With PBEsol, we obtain for orthorhombic Ce2 Cu1 Mg4 Pt1 (space group #38) a density ρ of 6.106 g cm⁻³, a nearest-neighbor distance averaged over all atoms of 2.791 angstrom, an a-axis length of 8.147 angstrom, a lattice parameter b of 4.253 angstrom, a lattice parameter c of 9.984 angstrom and an average distance from Ce to its 13 nearest neighbors of 3.274 angstrom.

With r2SCAN, we obtain for Ta3VO10 (space group P1) a density ρ of 7.721 g cm⁻³, a nearest-neighbor distance averaged over all atoms of 1.842 angstrom, an a-axis length of 4.817 angstrom, a lattice parameter b of 5.486 angstrom, a lattice parameter c of 6.727 angstrom and an average distance from Ta to its 6 nearest neighbors of 2.003 angstrom.

With PBEsol, we obtain for Fe4Ga2SnGe (space group I4/mmm) a density ρ of 9.321 g cm⁻³, a nearest-neighbor distance averaged over all atoms of 2.481 angstrom, an a-axis length of 4.106 angstrom, a lattice parameter c of 23.43 angstrom, an average distance from Ga to its 8 nearest neighbors of 2.528 angstrom and an average distance from Sn to its 8 nearest neighbors of 2.572 angstrom.

Calculations on orthorhombic Al2 Fe9 Ga1 (space group #71) with PBEsol yield a density ρ of 7.634 g cm⁻³, a nearest-neighbor distance averaged over all atoms of 2.447 angstrom, an a-axis length of 4.004 angstrom, a lattice parameter b of 5.664 angstrom, a lattice parameter c of 12.02 angstrom and an average distance from Ga to its 8 nearest neighbors of 2.449 angstrom.